Calculated properties

Q: What does r2SCAN+rVV10 give for AP-stacked bilayer CaI2 with the top layer moved along the long cell diagonal by 1/6 of its length, starting from AbC CbA stacking (sites lettered from the bottom, anions in capitals, AbC AcB is at 1/3) (remark: not checked against measurements)?
A: The total energy relative to the AbC AcB stacking is 45.75 meV per unit cell, the van der Waals gap (distance between facing atomic planes) is 3.944 Å and the dipole potential step (upper vacuum relative to lower vacuum) is -1.2 mV.

Task: estimate the r2SCAN+rVV10 result for an antiparallel bilayer of CdCl2 on ZrSe2 with its upper layer shifted 1/6 of the cell's long diagonal from AbC CbA stacking (bottom-up stacking notation with anions in capitals, lattice-matched by strain, the AbC AcB registry lies at 1/3) (remark: not checked against measurements).
Answer: total energy relative to the AbC AcB stacking 42.97 meV per unit cell, van der Waals gap (distance between facing atomic planes) 3.450 Å and dipole potential step (upper vacuum relative to lower vacuum) 73.1 mV